First-principles data

GGA-PBE predicts that ordered Ta₀.₂₅Nb₀.₇₅Ru in Cmmm, #65 has a volume per atom of 15.9 A^3/atom.